DFT results

formula; case; method; remark; excess energy over the preferred structure with the dopant on a site of -42m symmetry [eV]; mean P nearest-neighbour bond length [Å]; shortest nearest-neighbour bond length at the phosphorus atom [Å]; maximum nearest-neighbour distance of P [Å]; displacement of the P atom from its ideal lattice site [Å]
Si3Ge (space group P-4m2) with substitutional P occupying 0.521% of the Si sublattice (1.9×10²⁰ atoms/cm³); ordered alloy, periodic array of neutral dopants, site beside 4 Si, at the undoped r2SCAN lattice, a competing form, moved to the site beside 2 Si and 2 Ge, site symmetry mm2; r²SCAN; not checked against measurements; 0.02; 2.379; 2.343; 2.415; 0.01